First-principles data

With DFT-r2SCAN, we obtain for As substituting for Ge (next to 2 Ge and 2 Si) in GeSi2 (Fmmm) (1 in 12) a substitution energy of 0.3 eV. With rev-vdW-DF2, we obtain for the Cd_Sb defect in Nb5Ge2Sb (Fmmm) (1 in 4) (remark: doubtful: it includes the strain energy of another functional's geometry) a substitution energy of 1.1 eV. With DFT-PBEsol, we obtain for the Zn_Hg defect in BaHg2 (Imma) (1 in 16) a substitution energy of 0.6 eV. With OFR2, we obtain for the La_Sr defect in SrAuSbSe3 (P21/m) (1 in 4) (remark: doubtful: it includes the strain energy of another functional's geometry) a substitution energy of -0.6 eV. Calculations on the Au_Mo defect in D019 MoCo3 (1 in 6) with DFT-r2SCAN yield a substitution energy of 1.4 eV. With DFT-HSE06, we obtain for the Ge_P defect in HfP2S6 (Fdd2) (1 in 8) (remark: doubtful: it includes the strain energy of another functional's geometry) a substitution energy of 1.7 eV. Calculations on Br substituting for Se in Hf5Se4 (I4/m) (1 in 12) with DFT-r2SCAN yield a substitution energy of 1.4 eV. With DFT-HSE06, we obtain for Sb substituting for Te (next to 3 Pb and 3 Sn) in Pb3Sn2HgTe6 (P-1) (1 in 18) (remark: doubtful: it includes the strain energy of another functional's geometry) a substitution energy of 1.1 eV. With DFT-r2SCAN, we obtain for the Hg_Au defect in KAuC2 (P4/mmm) (1 in 8) (remark: doubtful) a substitution energy of 1.5 eV. Calculations on the P_S defect (next to 3 Pt) in a sheet of VPt3S2Se6 (1 in 6) with r2SCAN+D3(BJ) (remark: doubtful: it includes the strain energy of another functional's geometry) yield a substitution energy of 1.1 eV. Calculations on Sc substituting for Zr (next to 2 Nb and 6 Rh) in Zr6NbRh5 (C2/m) (1 in 12) with DFT-r2SCAN yield a substitution energy of -0.2 eV. Calculations on the Hf_Ba defect in Ba2LaTaO6 (R-3) (1 in 8) with DFT-r2SCAN yield a substitution energy of 3.8 eV.